Simulation summary

r2SCAN run on Ta5Mo (Cmmm) finished: calculated band gap = 0.00 eV
r2SCAN run on Ru₂Co₂NiAl₅, (112̄0)-oriented slab, approximately 8 Å thick, indexed in the ordered unit cell, with Si on the outermost Al sites finished: magnetic moment = 0.15 μB/atom
r2SCAN run on YNiCu (Pmma) finished: volume = 17.7 Å³/atom
PBEsol run on Au₃Cu₂, (001)-oriented slab, ~13 Å thick ({111} of the parent tetragonal lattice), outermost Au replaced by Pd finished: work function = 4.77 eV
HSE06 run on Li₂Ba₂ThS₅ (C2/m), (010) surface plane, 8.4 Å slab finished: calculated band gap = 3.14 eV
HSE06 run on HfTa2NbN4 (P3m1), neutral Hf-on-Nb antisite, 32-atom cell, from the pure elements (remark: doubtful: it includes the strain energy of another functional's geometry) finished: formation energy = -1.10 eV
r2SCAN run on Y₃Sc₃In₂N₈ (P2/m), phosphorus-on-nitrogen substitution (next to 1 In, 2 Sc and 3 Y), sublattice concentration 1/16 finished: calculated widest gap near the Fermi level = 0.732 eV, calculated gap between filled and empty levels = 0.732 eV
rVV10 run on TiVPtSe₆ (Cm), two-dimensional crystal, 2-layer slab finished: ionization potential = 5.28 eV
PET-MAD-S 1.6+D3(BJ) (machine-learned potential) run on HfTiSnS₆ (Cm), neutral vacant sulfur site (next to 1 Sn and 2 Ti), supercell size: 27 atoms, reference: pure elements finished: formation energy = 1.90 eV
HSE06 run on TaTiWMo₅ (P4₂/mmc) (remark: doubtful: it includes the strain energy of another functional's geometry) finished: formation energy = -0.11 eV/atom
PBEsol run on Cs₄RuO₄, (010)-oriented slab, ~13 Å thick, indexed on the ordered crystal's axes finished: largest spin moment on one atom = 1.077 μB
HSE06 run on MgPd₂Ga (Fm3̄m) finished: density of states within about 0.4 eV of the Fermi level = 0.298 states/eV per atom
PBEsol run on Zr₃TaSe₈, two-dimensional crystal finished: work function = 5.10 eV
r2SCAN run on Y₂InP (R3̄m) finished: volume = 26.3 Å³/atom
PBEsol run on Sr₂FeNiO₆ (Fm3̄m), neutral vacant nickel site, 40-atom supercell finished: density of states within about 0.4 eV of the Fermi level = 0.703 states/eV per atom, net spin moment of the cell = 16.91 μB, largest spin moment on one atom = 2.493 μB
PBEsol+DMFT run on Ru₂AlSi (P4/mmm), platinum-on-ruthenium substitution, sublattice concentration 1/16 finished: largest lasting moment of a d shell in the paramagnet = 0.042 μB, largest instantaneous moment of a d shell = 1.391 μB
optB88-vdW run on MgYRh (Pnma), (001) surface plane, 12.7 Å slab (remark: doubtful: it includes the strain energy of another functional's geometry) finished: surface energy = 1.32 J/m2
r2SCAN+D3(BJ) run on SrCu3O4 (Cmmm), neutral Cu interstitial, 32-atom cell, from the pure elements (remark: doubtful: it includes the strain energy of another functional's geometry) finished: formation energy = 1.41 eV
HSE06 run on pilsenite (Bi4Te3) (R-3m), Sb substituting for Bi (6-fold site), 25% Sb (remark: doubtful: the k-points may have missed a band edge, or a crossing of bands) finished: calculated gap between filled and empty levels = 0.068 eV
HSE06 run on ordered Ta₀.₁Nb₀.₉ (P4/mmm), (101) surface plane, 9.6 Å slab (remark: doubtful: it includes the strain energy of another functional's geometry) finished: surface energy = 2.46 J/m2
r2SCAN run on Rb5SrK2Zn4Ge4 (P1), close pair (remark: doubtful: the reference from which the result counts may be unsound) finished: interaction energy of the pair (negative for attraction) = -0.244 eV
HSE06 run on Pb5Sn2Se7 (C2/m), (010) surface, 13.4 Å film finished: electron affinity = 3.42 eV
r2SCAN run on CuAlF₆ (R3̄), neutral hydrogen interstitial, supercell size: 32 atoms, reference: pure elements finished: formation energy = -1.58 eV
r2SCAN run on CaCu₃SiGe₃O₁₂ (R3̄) (remark: doubtful) finished: hole mass (harmonic mean over directions) = 5.131 m_e
r2SCAN-L run on Au₃Cu (P6₃/mmc) (remark: doubtful: it includes the strain energy of another functional's geometry) finished: formation energy = 0.01 eV/atom [lab value: Au3Cu (phase not stated): formation enthalpy = -16.1 kJ/mol, or -0.0417 eV/atom (298 K)]
rev-vdW-DF2 run on Hf6CuGa2 (P-62m), neutral Ga-on-Hf antisite (14-fold site), 27-atom cell, from the pure elements (remark: doubtful: it includes the strain energy of another functional's geometry) finished: formation energy = -0.24 eV
r2SCAN run on FeCuGe₄ (Fmmm) finished: lattice constant a = 8.346 Å, lattice constant b = 8.348 Å, lattice constant c = 10.07 Å
PBEsol run on Sc₂WRh₉ (P4/mmm), tantalum-on-scandium substitution, sublattice concentration 1/8 finished: density of states within about 0.4 eV of the Fermi level = 0.847 states/eV per atom
PBEsol run on Cs₄HF₂Br (Pmmm) (remark: doubtful: the cell and its end members may not have kept one structure) finished: energy of mixing from Cs4H3Br and Cs4F3Br in the Pmmm structure = 17.55 meV/atom
PBEsol run on SrMgAg2Zn2 (P-3m1), (11-20) surface, 4.5 Å film finished: work function = 3.67 eV
PBEsol run on La4ZnAl2 (R-3m) finished: calculated band gap = 0.00 eV
r2SCAN run on Al2MoO6 (P42/mnm), (001) surface, 17.1 Å film finished: surface energy = 1.55 J/m2